At the GGA-PBEsol level, indium replacing tin (In<sub>Sn</sub>) in ordered Sn<sub>0.5</sub>Ge<sub>0.5</sub>O<sub>2</sub> [I-4m2] (1 in 5) shows a total magnetization of the cell of 0.999 μB and a maximum spin magnetic moment on a single atom of 0.131 μB.

At the GGA-PBE level, tantalum replacing titanium (Ta<sub>Ti</sub>) in SrPbTi<sub>2</sub>O<sub>6</sub> [P4mm] (25% Ta) (remark: doubtful: the moment doesn't fit the electron count, so bands are partly filled on this k-mesh) shows a total magnetization of the cell of 0.625 μB and a maximum spin magnetic moment on a single atom of 0.153 μB.

At the PW91 level, a neutral Ge vacancy in rutile GeO2 [P42/mnm] (48-atom cell) (remark: doubtful: the moment doesn't fit the electron count, so bands are partly filled on this k-mesh) shows a total magnetization of the cell of 3.719 μB and a maximum spin magnetic moment on a single atom of 0.403 μB.

According to GGA-PBEsol, magnesium replacing aluminum (Mg<sub>Al</sub>) in LiAlO<sub>2</sub> [P3m1] (1 in 9) has a total magnetization of the cell of 0.999 μB and a maximum spin magnetic moment on a single atom of 0.281 μB.

At the GGA-PBE level, tungsten replacing tantalum (W<sub>Ta</sub>) in AlTaN<sub>2</sub>O [Cc] (1 in 6) shows a total magnetization of the cell of 1 μB and a maximum spin magnetic moment on a single atom of 0.224 μB.

According to GGA-PBE, carbon replacing nitrogen (C<sub>N</sub>) in wurtzite GaN [P6<sub>3</sub>mc] (1 in 18) (remark: doubtful: the moment doesn't fit the electron count, so bands are partly filled on this k-mesh) has a total magnetization of the cell of 0.778 μB and a maximum spin magnetic moment on a single atom of 0.178 μB.

According to mBJ, neutral indium on the silver site (In<sub>Ag</sub>) in chalcopyrite AgInS<sub>2</sub> [I-42d] (32-atom cell) has a total magnetization of the cell of 0.000 μB and a maximum spin magnetic moment on a single atom of 0.000 μB.

At the DFT-LDA level, carbon replacing nitrogen (C<sub>N</sub>) (site 1 of 4) in Mg<sub>2</sub>GeSiN<sub>4</sub> [Pc] (1 in 16) shows a total magnetization of the cell of 1 μB and a maximum spin magnetic moment on a single atom of 0.308 μB.

According to revPBE, neutral titanium on the bismuth site (Ti<sub>Bi</sub>) (site 2 of 2) in MgBi<sub>2</sub>TiO<sub>6</sub> [R3] (30-atom cell) has a total magnetization of the cell of 1 μB and a maximum spin magnetic moment on a single atom of 0.367 μB.

At the GGA-PBEsol level, the neutral tin vacancy (V<sub>Sn</sub>) in Pb<sub>2</sub>SnI<sub>6</sub> [P-3m1] (36-atom cell) (remark: doubtful: the moment doesn't fit the electron count, so bands are partly filled on this k-mesh) shows a total magnetization of the cell of 1.557 μB and a maximum spin magnetic moment on a single atom of 0.101 μB.

At the r2SCAN+rVV10 level, the neutral tellurium vacancy (V<sub>Te</sub>) (site 2 of 6) in ordered MoSe<sub>0.5</sub>Te<sub>1.5</sub> [P3m1] (36-atom cell) shows a total magnetization of the cell of 2 μB and a maximum spin magnetic moment on a single atom of 0.615 μB.

At the r2SCAN+D3(BJ) level, antimony replacing sulfur (Sb<sub>S</sub>) (next to 3 Hf) in ordered Hf<sub>0.5</sub>Zr<sub>0.5</sub>S<sub>2</sub> [P-3m1] (1 in 16) (remark: doubtful: the moment doesn't fit the electron count, so bands are partly filled on this k-mesh) shows a total magnetization of the cell of 0.558 μB and a maximum spin magnetic moment on a single atom of 0.153 μB.

According to PBE+D3, Br substituting for Se in Al2SeS [P-6m2] (1 in 8) (remark: doubtful: the moment doesn't fit the electron count, so bands are partly filled on this k-mesh) has a total magnetization of the cell of 0.797 μB and a maximum spin magnetic moment on a single atom of 0.171 μB.

At the r2SCAN meta-GGA level, the neutral arsenic vacancy (V<sub>As</sub>) (site 1 of 3) in In<sub>3</sub>Ga<sub>3</sub>PAs<sub>5</sub> [Pmm2] (24-atom cell) (remark: doubtful: the moment doesn't fit the electron count, so bands are partly filled on this k-mesh) shows a total magnetization of the cell of 0.898 μB and a maximum spin magnetic moment on a single atom of 0.118 μB.

According to GGA-PBEsol, Mo substituting for Nb in TiNbCo4 [F-43m] (1 in 4) (remark: doubtful) has a total magnetization of the cell of 3.078 μB.

According to GGA-PBE, Si substituting for Al in V3Al [Pm-3n] (1 in 8) has a total magnetization of the cell of 3.802 μB and a maximum spin magnetic moment on a single atom of 0.146 μB.

At the GGA-PBEsol level, Cd substituting for In in InAlS3 [R3c] (1 in 6) (remark: doubtful: the moment doesn't fit the electron count, so bands are partly filled on this k-mesh) shows a total magnetization of the cell of 0.704 μB and a maximum spin magnetic moment on a single atom of 0.089 μB.

According to GGA-PBE, fluorine replacing oxygen (F<sub>O</sub>) (4-fold site) in Ba<sub>2</sub>LaNbO<sub>6</sub> [C2/m] (16.7% F) has a total magnetization of the cell of 1 μB.

According to r2SCAN meta-GGA, As substituting for S in rock-salt MgS [Fm-3m] (12.5% As) has a total magnetization of the cell of 0.912 μB and a maximum spin magnetic moment on a single atom of 0.329 μB.

According to GGA-PBEsol, the neutral gallium vacancy (V<sub>Ga</sub>) (next to 1 Ga and 3 Se) in a sheet of ordered GaSe<sub>0.5</sub>S<sub>0.5</sub> (36-atom cell) has a total magnetization of the cell of 1 μB and a maximum spin magnetic moment on a single atom of 0.135 μB.

At the optB88-vdW level, zinc replacing aluminum (Zn<sub>Al</sub>) (site 2 of 2) in Al<sub>5</sub>GaN<sub>6</sub> [P31m] (20% Zn) (remark: doubtful) shows a total magnetization of the cell of 0.000 μB and a maximum spin magnetic moment on a single atom of 0.000 μB.

At the DFT-LDA level, C substituting for N (next to 3 In and 3 Y) in Y2ScInN4 [R3m] (6.25% C) (remark: doubtful) shows a total magnetization of the cell of 0.132 μB and a maximum spin magnetic moment on a single atom of 0.053 μB.

According to GGA-PBE, Se substituting for As in wurtzite AlAs [P63mc] (1 in 18) (remark: doubtful) has a total magnetization of the cell of 0.370 μB and a maximum spin magnetic moment on a single atom of 0.008 μB.

According to GGA-PBEsol, gallium replacing platinum (Ga<sub>Pt</sub>) in Cs<sub>2</sub>PtI<sub>6</sub> [Fm-3m] (1 in 4) (remark: doubtful) has a total magnetization of the cell of 0.404 μB and a maximum spin magnetic moment on a single atom of 0.023 μB.